crystal  space group  functional  formation enthalpy [eV atom⁻¹]
ordered MnAl$_{0.5}$In$_{0.5}$  P4/mmm  DFT (r2SCAN)  -0.09
Ti6In2O  Fm-3m  MS-B86bl  -0.74